DFT results

Zr2FeRh (space group P4/mmm)
functional: mBEEF
remark: doubtful: it includes the strain energy of another functional's geometry
formation energy: -0.59 eV/atom

SrNi3O4 (space group Cmmm)
functional: r2SCAN
formation energy: -1.45 eV/atom

Cs3MoO3Cl3 (space group R3)
functional: TM
remark: doubtful: it includes the strain energy of another functional's geometry
formation energy: -1.98 eV/atom

OsTe2Br12 (space group C2/m)
functional: rVV10
formation energy: -0.56 eV/atom

CoNi4Ru2Si4 (space group P3m1)
functional: AM05
remark: doubtful: it includes the strain energy of another functional's geometry
formation energy: -0.45 eV/atom

Ge3Bi2Te6 (space group R-3m)
functional: LDA
formation energy: -0.15 eV/atom
measured: formation enthalpy -234 kJ/mol

barium bismuth sulfide (Ba6Bi3S2) (space group I4/mmm)
functional: PBEsol
formation energy: -1.25 eV/atom

strontium manganese oxide (SrMn2O8) (space group P-3m1)
functional: LDA
remark: doubtful: it includes the strain energy of another functional's geometry
formation energy: -1.87 eV/atom

A15 Cr3Os
functional: RPA@r2SCAN
formation energy: 0.05 eV/atom

gold silicide (Au4Si) (space group I4/m)
functional: PBEsol
formation energy: 0.06 eV/atom

Rb2AgHoF6 (space group I4/m)
functional: PBEsol
formation energy: -2.88 eV/atom

SnHg2STe2 (space group C2/m)
functional: MACE-MPA-0 (machine-learned potential)
formation energy: -0.15 eV/atom

Ti3Rh6In2Sn intermetallic (space group Immm)
functional: r2SCAN
formation energy: -0.78 eV/atom

copper zinc oxide (CuZnO2) (space group P3m1)
functional: LDA
remark: doubtful: it includes the strain energy of another functional's geometry
formation energy: -1.11 eV/atom

cobalt disilicide (space group C2/m)
functional: r2SCAN
formation energy: -0.25 eV/atom
measured: CoSi2 (Fm-3m): formation enthalpy -24.6 kcal/mol (298 K)

AgCu2Sn4 intermetallic (space group C2/m)
functional: optPBE-vdW
remark: doubtful: it includes the strain energy of another functional's geometry
formation energy: 0.06 eV/atom

Ni2CuAl5 intermetallic (space group Imm2)
functional: HSE06
formation energy: -0.27 eV/atom

CaZrSiGeO7 (space group P1)
functional: LDA
remark: doubtful: it includes the strain energy of another functional's geometry
formation energy: -3.08 eV/atom

lanthanum nickel lithium germanide (La2NiLiGe4) (space group Amm2)
functional: SevenNet-0 (machine-learned potential)
formation energy: -0.73 eV/atom

TaW7 intermetallic (space group Cmmm)
functional: LAK
remark: doubtful: it includes the strain energy of another functional's geometry
formation energy: -0.04 eV/atom

Ge5Se3Te2 (space group R-3m)
functional: r2SCAN
formation energy: -0.07 eV/atom

strontium gallium oxide (Sr2Ga2O5) (space group Immm)
functional: MACE-MPA-0 (machine-learned potential)
formation energy: -2.29 eV/atom

Sr3Sc2Cr2As2O5 (space group I4/mmm)
functional: r2SCAN
remark: doubtful: it includes the strain energy of another functional's geometry
formation energy: -2.53 eV/atom

In3Ga3P2As4 (space group P3m1)
functional: vdW-DF2
formation energy: -0.25 eV/atom

Co3Cu intermetallic (space group P-6m2)
functional: PBEsol
formation energy: 0.07 eV/atom

BaNa2GeSSe3 (space group Cmm2)
functional: PET-OMAD-S (machine-learned potential)
formation energy: -1.11 eV/atom

PtSbSe (space group P213)
functional: PET-OMAD-S (machine-learned potential)
formation energy: -0.43 eV/atom

Ta2Sn3SSe9 (space group P3m1)
functional: rev-vdW-DF2
formation energy: -0.49 eV/atom

yttrium gallium fluoride (YGaF6) (space group Fm-3m)
functional: PBEsol
formation energy: -3.39 eV/atom

Mg3ZnHf4Co6 intermetallic (space group Pm)
functional: PET-OMat-S (machine-learned potential)
formation energy: -0.11 eV/atom

magnesium mercury manganese telluride (MgHgMn2Te4) (space group R3m)
functional: MACE-MPA-0+D3(BJ) (machine-learned potential)
remark: not the ground state
formation energy: -0.25 eV/atom

SnGeAs4Te8 (space group C2/m)
functional: r2SCAN+rVV10
formation energy: -0.03 eV/atom